Crystal	Theory	Remark	Result
Ag (111)–LiCl (110) interface	r²SCAN+rVV10 with HSE06 band edges	-	E_c − E_F at the interface 3.99 eV
Pn-3m Cu₂O (111) with a Cmcm SrSn (010) overlayer	r²SCAN+rVV10 with HSE06 band edges	this method failed a lab check: a barrier's change between two metals on one substrate	E_c − E_F at the interface 0.320 eV; E_F − E_v at the interface 1.63 eV